Simulation summary

When niobium(III) oxide (R-3) (element: Li) is calculated with DFT-r2SCAN, the theoretical specific capacity for lithium insertion is 165 mAh/g.